Calculated properties

1. H-terminated Si(001)-(2×1) except at the reaction site, reaction Si3H8(g) → SiH(SiH3)2* + H* (dissociative adsorption) at neighbouring atoms of two dimers in one row (bare Si and bare Si), 2.36 nm² cell: rev-vdW-DF2//r2SCAN+rVV10 (remark: not checked against measurements) adsorption energy before reaction (negative if bound) -0.69 eV, reaction energy (from the separated reactants to the product) -2.77 eV
2. β-Si$_3$N$_4$(0001) with 6.0 × 10^14 cm⁻² NH$_2$ and 6.0 × 10^14 cm⁻² NH, etch step (*N)2(*NH)SiF + H2O(g) → (*N)2SiF(OH)···*NH2 (H2O adding across the Si-N back bond (to *NH)), 1.50 nm² cell: r2SCAN+rVV10 (remark: not checked against measurements) adsorption energy before reaction (negative if bound) -0.44 eV, reaction energy (from the separated reactants to the product) 0.54 eV
3. low-cristobalite SiO$_2$(101) with 4.9 single silanol groups per square nanometre, reaction O-Hf(C5H5)(NMe2)2* + H2O → O-Hf(NMe2)2(OH)* + CpH (co-reactant's ligand exchange; following O-H* + HfCp(NMe2)3 → O-Hf(C5H5)(NMe2)2* + HNMe2; the grafted Hf is bonded to one O of the surface), 1.63 nm² cell: RPBE//r2SCAN+rVV10 (remark: not checked against measurements) adsorption energy before reaction (negative if bound) -0.34 eV, reaction energy (from the separated reactants to the separated products) -0.39 eV, reaction energy (from the separated reactants to the separated products, at the best site found) -0.45 eV, reaction energy (from the separated reactants to the adsorbed products, before desorption) -0.23 eV, desorption energy of the gaseous product -0.16 eV
4. H-passivated In$_{0.5}$Ga$_{0.5}$P(001) with a 2×2 reconstruction, reaction AsH3(g) + H* → AsH2* + H2(g) (exchange with a surface group; the molecule's H atom bonds to the surface group's H atom, and the rest of the molecule stays on the surface) at a surface P atom, one H on each dimer, 1.28 nm² cell: r2SCAN+rVV10 (remark: not checked against measurements; one random arrangement of the alloy) adsorption energy before reaction (negative if bound) -0.33 eV, reaction energy (from the separated reactants to the separated products) 0.41 eV, reaction energy (from the separated reactants to the adsorbed products, before desorption) 0.37 eV, desorption energy of the gaseous product 0.04 eV
5. bare α-Al2O3(0001), ligand transfer O* + SiF4 → O-SiF3* + F*, which hands F to a top Al atom (originally bonded to 3 O), 1.37 nm² cell: ωB97M-V//r2SCAN+rVV10 (remark: not checked against measurements) adsorption energy before reaction (negative if bound) -2.25 eV, reaction energy (from the separated reactants to the product) -3.26 eV
6. H-terminated Si(001)-(2×1) except at the reaction site, reaction NH3(g) → NH2* + H* (dissociative adsorption) at the two atoms of one dimer (bare Ge and bare Ge), 2.36 nm² cell: r2SCAN+rVV10 (remark: not checked against measurements) adsorption energy before reaction (negative if bound) -1.16 eV, reaction energy (from the separated reactants to the product) -1.25 eV
7. Ge(100)(2×1) with two H atoms per dimer (one on each Ge), etch step (*Ge)2(*GeH)GeH + HCl(g) → (*Ge)2GeHCl + *GeH2 (HCl breaking the Ge-Ge dimer bond), 1.28 nm² cell: rev-vdW-DF2//r2SCAN+rVV10 (remark: not checked against measurements) adsorption energy before reaction (negative if bound) -0.15 eV, reaction energy (from the separated reactants to the product) -0.52 eV
8. uncovered GaN (10-10) crystal face, etch step NF3(g) → 3 F (each on 1 Ga) + N (on 1 N), which frees N2 (NF3 breaking its N-F bond), 0.99 nm² cell: RPBE//r2SCAN+rVV10 (remark: not checked against measurements) adsorption energy before reaction (negative if bound) 0.17 eV, reaction energy (from the separated reactants to the product) -7.38 eV
9. otherwise H-terminated 4H-SiC(0001) with bilayer steps, reaction AlCl3(g) → AlCl2* + Cl* (dissociative adsorption; AlCl2 goes to the C atom and Cl to the Si atom) at an atom of a step's edge and the lower terrace's nearest (bare C and bare Si), 2.62 nm² cell: r2SCAN+rVV10 (remark: not checked against measurements) adsorption energy before reaction (negative if bound) -3.65 eV
10. clean Cu(110) slab, etch step HF(g) → F (on 2 Cu) + H (on 3 Cu) (HF breaking its H-F bond), 1.08 nm² cell: r2SCAN+rVV10 (remark: not checked against measurements) adsorption energy before reaction (negative if bound) -0.35 eV, reaction energy (from the separated reactants to the product) -1.02 eV
11. adsorbate-free wurtzite ZnO(10-10), ligand transfer O* + COF2 → O-COF* + F*, which hands F to a top Zn atom (originally bonded to 3 O), 1.34 nm² cell: rev-vdW-DF2//r2SCAN+rVV10 (remark: not checked against measurements) adsorption energy before reaction (negative if bound) -1.19 eV, reaction energy (from the separated reactants to the product) -2.10 eV
12. monoclinic ZrO$_2$(-111) ALD starting surface with 4.5 bridging hydroxyls (OH) per nm², reaction (O)2Zr(NEtMe)2* + H2O → (O)2Zr(NEtMe)(OH)* + HNEtMe (co-reactant's ligand exchange; following O-H* + Zr(NEtMe)4 → O-Zr(NEtMe)3* + HNEtMe and then O-H* + O-Zr(NEtMe)3* → (O)2Zr(NEtMe)2* + HNEtMe; the grafted Zr is bonded to four O of the surface), 1.33 nm² cell: r2SCAN+rVV10 (remark: not checked against measurements; the reference surface relaxed to a lower form) adsorption energy before reaction (negative if bound) -1.43 eV, reaction energy (from the separated reactants to the separated products) 0.66 eV, reaction energy (from the separated reactants to the separated products, at the best site found) -0.44 eV, reaction energy (from the separated reactants to the adsorbed products, before desorption) -1.32 eV, desorption energy of the gaseous product 1.98 eV
13. fluorinated bixbyite In$_2$O$_3$(111), F areal density 3.4 × 10¹⁴ cm⁻², ligand transfer F* + Al(CH3)3 → CH3* + AlF(CH3)2, which hands CH3 to a top In atom (originally bonded to 3 O and 3 F), 1.78 nm² cell: rev-vdW-DF2//r2SCAN+rVV10 (remark: not checked against measurements) adsorption energy before reaction (negative if bound) -1.34 eV, reaction energy (from the separated reactants to the separated products) -0.21 eV, reaction energy (from the separated reactants to the adsorbed products, before desorption) -2.28 eV, desorption energy of the gaseous product 2.07 eV
14. clean Si$_{0.75}$Ge$_{0.25}$(001)-(2×1) surface, pseudomorphically strained to Si (−1.0% strain), reaction SiH2Cl2(g) → SiHCl2* + H* (dissociative adsorption) at the two atoms of one dimer (bare Si and bare Si), 2.36 nm² cell: rev-vdW-DF2//r2SCAN+rVV10 (remark: not checked against measurements; one random arrangement of the alloy) adsorption energy before reaction (negative if bound) -0.37 eV, reaction energy (from the separated reactants to the product) -2.19 eV
15. Mo(110), with half a layer of O in threefold hollows (2×1), etch step HF(g) → F (on 2 Mo) + H (on 1 O) (HF splitting its H-F bond, starting over Mo and O), 1.12 nm² cell: RPBE//r2SCAN+rVV10 (remark: not checked against measurements) adsorption energy before reaction (negative if bound) -0.02 eV, reaction energy (from the separated reactants to the product) -0.33 eV
16. clean Pt(111) slab, etch step CHF3(g) → CHF2 (on 1 Pt) + F (on 1 Pt) (CHF3 breaking its C-F bond), 1.07 nm² cell: RPBE//r2SCAN+rVV10 (remark: not checked against measurements; its electronic state is in doubt) adsorption energy before reaction (negative if bound) 0.19 eV, reaction energy (from the separated reactants to the product) 1.07 eV